Simulation summary

GGA-PBEsol run on Cd2 Cu4 Hf1 S8 Sn1 (space group No. 38), -0.8% uniaxial strain along [100] finished: V/N = 21 A^3/atom